Calculated properties

crystal, space group, system, functional, remark, result
"substrate-free HfO2 film 8 cation layers thick, cut parallel to the (100) plane of the tetragonal P42/nmc crystal", -, "indexed on a 3.6 × 3.6 × 5.2 Å cell, with 1 × (O replaced by NH) on each face per 37 Å² cell", LDA on r2SCAN+rVV10 geometries, not checked against measurements, energy of the parent bulk crystal relative to the bulk monoclinic (P21/c) phase 114.6 meV per cation
polar orthorhombic (Pca21) Hf0.5Zr0.5O2 with Ge on 9.38% of the cation sites, -, "stress-free, one quasi-random Zr15Hf14Ge3O64 cell, uniform polarization reversal with oxygen crossing the cation planes, through Pbcm", DFT (PBEsol), not checked against measurements, "activation barrier for ferroelectric switching 170.1 meV per formula unit; reaction energy of polarization switching, E_final − E_initial, without dopant rearrangement -1.1 meV per formula unit; spontaneous polarisation along c, taken as half the switched charge 81.0 μC/cm²"
the reaction Si2H6* → 2 SiH3* on Si-terminated C54-TiSi2(111) precovered with 8.8 Si per nm², -, 1.36 nm² cell, harmonic transition-state theory on r2SCAN+rVV10//rev-vdW-DF2, the same calculation in rev-vdW-DF2 missed its lab check on clean surfaces' barriers, "decadic logarithm of the forward rate coefficient in s⁻¹ at 200 °C 2.8; decadic logarithm of the forward rate coefficient in s⁻¹ at 300 °C 4.4; decadic logarithm of the forward rate coefficient in s⁻¹ at 400 °C 5.5; common logarithm of the rate constant of the back reaction in s⁻¹ per site, at 300 °C and unit coverages -4.5; log10 of the probability of reaction per surface impingement from the gas at 300 °C -8.1"
gas-phase reaction e + SiFI2 → SiI2 + F⁺ + 2e, -, -, r2SCAN-D4//ωB97X-D3(BJ), not checked against measurements, thermodynamic threshold (T = 0 K) 22.43 eV
beta-silicon nitride, P6_3/m, "C_Si-V_N pair, charge -2, spin 1/2, on the N site with 3 Si at a mean 1.74 Å, about C1 symmetry, nucleus: Si with 4 N at 1.72 to 1.77 Å, 3.05 Å from the atom with the most spin", HSE06 hybrid DFT, the isotropic part lacks core polarization, isotropic hyperfine interaction with the ²⁹Si nucleus -24.3 MHz; anisotropic ²⁹Si hyperfine constant b (A∥ = a + 2b) -2.62 MHz
conversion of adsorbed Rh(C2H5)(CO)2 and adsorbed hydrogen into adsorbed Rh(CO)2 and adsorbed C2H6 on Al/Rh-terminated RhAl(110), -, -, rev-vdW-DF2, this method missed its lab check, activation energy relative to the separately adsorbed reactants 0.53 eV
amorphous In-Ga mixed oxide with a molar In-to-Ga ratio of 2:1, -, "In atom (bonded to 5 O and 1 H; to 6 O without the defect; 1.96 Å from the defect) at an O vacancy holding two H (charge 0; as two H on metals; the missing O was bonded to 3 In and 1 Ga; nearest metals Ga at 1.9 Å, In at 2.2 Å, In at 2.3 Å, In at 2.5 Å and In at 3.4 Å)", HSE06 on r2SCAN geometries, "such values missed their lab check, which had only other elements; a learned potential made the glass", indium-115 quadrupolar coupling C_Q -227 MHz
gas-phase reaction InCl2(NEtMe) → InCl2(NHMe) + C2H4, -, -, transition-state theory on r2SCAN-D4//ωB97M-V, not checked against measurements, log10[k∞(200 °C)/s⁻¹] -13.5; log10[k∞(300 °C)/s⁻¹] -8.8; log10[k∞(400 °C)/s⁻¹] -5.5
pseudomorphic Al/W(110), -, -, r2SCAN+rVV10, -, lower principal misfit strain (positive if stretched) (against its own fcc (111)) -8.5 %; higher principal misfit strain (positive if stretched) (against its own fcc (111)) 12.1 %; pseudomorphic biaxial strain against a bcc (110) layer at unchanged atomic volume (positive if stretched) -0.2 %
"conversion of the ring substituent CH(CH3)2 to C(CH3)2 in adsorbed cyclo[C(CH(CH3)2)CHCHC(CH2)CHCH] by O*, with formation of OH*, on Ru(0001)", -, -, harmonic transition-state theory on rev-vdW-DF2, this method missed its lab check on barriers, "log10 k_fwd (s⁻¹ per site, unit coverages) at 200 °C -3.2; log10 k_fwd (s⁻¹ per site, unit coverages) at 300 °C -0.3; log10 k_fwd (s⁻¹ per site, unit coverages) at 400 °C 1.7; common logarithm of the rate constant of the back reaction in s⁻¹ per site, at 300 °C and unit coverages 3.4"
Ge-O bond breaking by HCl(aq) in SiGe modeled as a GeH2(SiH3)-OH cluster, -, "3 further explicit waters, etchant at 1 mol/L, its parts already together, associative path", LC-ωPBE-D3(BJ)/SMD//B3LYP-D4, this method missed its lab check, "reactant-complex free energy at 25 °C, referenced to the free reactants 7.9 kJ/mol; Gibbs free energy of the first transition state (Ge-Cl bond formation and 2 H transfers) relative to the separated reactants at 25 °C 23.5 kJ/mol; relative Gibbs energy of the intermediate adduct (25 °C, separated reactants taken as zero) -2.6 kJ/mol; relative free energy of the product complex (PC) at 25 °C, with the sum of the isolated reactants set to zero -5.4 kJ/mol"
"P42/nmc-phase Hf0.5Zr0.5O2 whose cation sites are 6.25% Gd and whose O sites are 1.56% vacant, the vacancies compensating the dopant", -, "clamped to the polar phase's (111) plane at -2% biaxial strain, in its own lowest orientation, one quasi-random Hf15Zr15Gd2O63 cell", r2SCAN+rVV10, "the tetragonal cell is distorted, and is tetragonal only on average", "crystal volume per cation-sublattice site 33.81 Å3; average in-plane stress (positive = tensile, negative = compressive) -1.7 GPa"